| Formula | Space group | Theory | Remark | Energy of mixing ΔE_mix (reference states: CdTe and HgTe, both in space group F-43m) [meV atom⁻¹] |
|---|---|---|---|---|
| HgCd3Te4 | P-43m, #215 | hybrid DFT (HSE06) | doubtful: it includes the strain energy of another functional's geometry | 3.309 |
| CdHgTe2 | P-4m2 | DFT (r2SCAN) | - | 5.087 |